Computed values

BiI6InNa2 (R3, #146) was studied in mBEEF, where its direction-averaged hole mass m_h (harmonic mean) equals 0.456 m_0.
Within r2SCAN+rVV10, SbSeSn (Pnna, #52) (constrained to the SnAsSe lattice) is found to have an average electron effective mass of 0.25 m_0.